Computed values

CaSrAu4 (C2/m) by LDA → density of states N(E) averaged over approximately E_F ± 0.4 eV 0.327 states/eV per atom
LaAgMg5 (P4/mmm) by PBEsol → density of states N(E) averaged over approximately E_F ± 0.4 eV 0.743 states/eV per atom, G_H 16.55 GPa, aggregate Young's modulus Y (VRH) 43.73 GPa, c11 54.27 GPa, c12 35.39 GPa, c13 31.74 GPa
FeIr3 (P4/mmm), +2.25% biaxial strain in the (001) plane, other dimensions held by r2SCAN → density of states N(E) averaged over approximately E_F ± 0.4 eV 0.961 states/eV per atom, frequency of the highest optical mode at Γ in the computed cell 200.8 cm-1, largest on-site spin moment 3.327 Bohr magnetons, elastic strain energy 27.86 meV/atom, mean in-plane normal stress in the tension-positive convention 13.53 GPa
TaNbPt2Zn8 (C2/m) by r2SCAN → density of states N(E) averaged over approximately E_F ± 0.4 eV 0.520 states/eV per atom
Ba2Br5 (Ibam), -2.25% (001) biaxial strain, out-of-plane dimension fixed by vdW-DF-cx → density of states N(E) averaged over approximately E_F ± 0.4 eV 0.236 states/eV per atom
ZnCd3O4 (Pm-3m) by r2SCAN → density of states N(E) averaged over approximately E_F ± 0.4 eV 0.179 states/eV per atom
HfZrCr2Mo2 (Imm2) by PBEsol → density of states N(E) averaged over approximately E_F ± 0.4 eV 0.721 states/eV per atom, G_H 64.55 GPa, aggregate Young's modulus Y (VRH) 175.0 GPa, frequency of the highest optical mode at Γ in the computed cell 351.2 cm-1, enthalpy of mixing ΔH_mix from the F-43m end members HfZrCr4 and HfZrMo4 20.54 meV/atom, Poisson's ratio ν_H in the Hill approximation 0.355
WNbAl10 (P312) by r²SCAN+rVV10 → density of states N(E) averaged over approximately E_F ± 0.4 eV 0.368 states/eV per atom